{"formula": "Al4PSb2As", "sg": "Cm", "xc": "PET-MAD-S 1.6 (machine-learned potential)", "polycrystalline longitudinal sound velocity [km/s]": 5.347, "speed of sound (shear waves, polycrystal) [km/s]": 3.053, "θD from the mean sound velocity [K]": 343.8}
{"formula": "Mg4TeSe3", "sg": "R3m", "xc": "PET-OMAD-S (machine-learned potential)", "atomic volume [Å³/atom]": 28}
{"formula": "In5P4As", "sg": "R3m", "xc": "PET-OMat-S (machine-learned potential)", "G_Hill [GPa]": 29.87, "Hill-averaged Young's modulus [GPa]": 76.04, "elastic stiffness coefficient c11 [GPa]": 102.0, "elastic stiffness coefficient c12 [GPa]": 36.03, "elastic stiffness coefficient c13 [GPa]": 29.22, "elastic stiffness coefficient c33 [GPa]": 109.3}
{"formula": "CrMo₃N₄", "sg": "P-3m1, #164", "xc": "SevenNet-l3i5 (machine-learned potential)", "remark": "without LO-TO splitting", "top zone-centre optical mode [1/cm]": 635}
{"formula": "AsGaInN", "sg": "P3m1, #156", "xc": "r²SCAN+rVV10", "near-Fermi-level density of states (DOS, window half-width ≈ 0.4 eV) [states/eV per atom]": 0.255}
{"formula": "FeH₈Mg₂Sr", "sg": "P-3m1, #164", "xc": "rSCAN", "computed largest energy gap near the Fermi level [eV]": 2.197, "computed HOMO-LUMO energy gap ΔEHL [eV]": 2.197}
{"formula": "half-Heusler PdSbSc", "case": "neutral Pd-on-Sc antisite (Pd(Sc)), 24-atom cell, μi = μi(pure element)", "xc": "LAK", "remark": "doubtful: it includes the strain energy of another functional's geometry", "formation enthalpy [eV]": 3.2}
{"formula": "Ta2NbSi6", "sg": "C222", "case": "(001) surface, 19.8 Å film", "xc": "PBEsol", "near-Fermi-level density of states (DOS, window half-width ≈ 0.2 eV) [states/eV per atom]": 0.578}
{"formula": "Ni", "sg": "Fm-3m", "case": "(001) surface, 5.2 Å film", "xc": "PBEsol", "near-Fermi-level density of states (DOS, window half-width ≈ 0.2 eV) [states/eV per atom]": 1.625, "spin polarization around the Fermi energy [%]": -79.32, "maximum spin magnetic moment on a single atom [Bohr magnetons]": 0.797}
{"formula": "SnGeO4", "sg": "P-421m", "case": "(100) surface, 9.3 Å film", "xc": "PBE", "surface formation energy [J m-2]": 0.9}
{"formula": "As₄Ga₃In₂P", "sg": "Cm, #8", "case": "substitutional Sn on the Ga site (Sn(Ga)) (site 2 of 3), 1 out of 9", "xc": "r2SCAN", "cell parameter a [Å]": 7.203, "unit cell dimension b [Å]": 4.154, "lattice constant c [Å]": 16.95, "average of the 4 shortest interatomic distances from the doping site [Å]": 2.663, "relative variation of the volume per atom [%]": 2.590}
{"formula": "Bi₃SSb₃Se₂Te₆", "case": "sheet", "xc": "LDA", "remark": "doubtful", "electron affinity (EA) [eV]": 4.4}
{"formula": "CGeSi₂", "sg": "Pmc2₁, #26", "xc": "PBE+D3", "remark": "doubtful: it includes the strain energy of another functional's geometry", "formation energy [eV per atom]": 0.2}
{"formula": "K2ReICl5", "sg": "I4mm", "xc": "AM05", "computed bandgap [eV]": 0.8}
{"formula": "BiSbTe₃", "sg": "C2/m, #12", "case": "sheet, 1-layer-thick film", "xc": "PBE+D3(BJ)", "directional harmonic mean hole mass ⟨1/mh*⟩⁻¹ [m₀]": 0.254}
{"formula": "O₄SiSn", "sg": "C2, #5", "xc": "PBE", "formation energy [eV per atom]": -2.0}
{"formula": "GaInN₂", "sg": "R-3m, #166", "case": "(10-10) surface, d_slab = 5.4 Å", "xc": "HSE06", "electron affinity (EA) [eV]": 4.6}
{"formula": "thortveitite-type O₇Si₂Y₂", "xc": "PBEsol", "computed direct gap Eg,dir [eV]": 4.847}
{"formula": "CNb", "sg": "P6₃/mmc, #194", "case": "(0001) surface, d_slab = 4.4 Å", "xc": "revPBE", "near-Fermi-level density of states (DOS, window half-width ≈ 0.2 eV) [states/eV per atom]": 0.483}
{"formula": "Be₃S₂Te₂Zn", "sg": "R3m, #160", "case": "(11-20) surface, d_slab = 7.7 Å", "xc": "r2SCAN", "electron affinity (EA) [eV]": 3.2}
{"formula": "Ni₅Pt", "sg": "C2/m, #12", "case": "(100) surface, d_slab = 18.4 Å", "xc": "MEAM (force field)", "surface formation energy [J m-2]": 1.5}
{"formula": "Al₂CaSi₂", "sg": "P-3m1, #164", "case": "(11-20) surface, d_slab = 6.2 Å", "xc": "PBEsol", "mean NN distance [Å]": 2.574, "height difference between the highest and lowest nuclei in the film [Å]": 4.507, "smallest interatomic separation [Å]": 2.456}
{"formula": "NaBiSSe", "sg": "Pmn21", "xc": "SevenNet-0 (machine-learned potential)", "minimum optical phonon frequency ω_min at the Γ point (imaginary modes negative) [1/cm]": 30.33}
{"formula": "MoS₅Se₃W₃", "sg": "Pm, #6", "xc": "rev-vdW-DF2", "formation energy [eV per atom]": -0.8}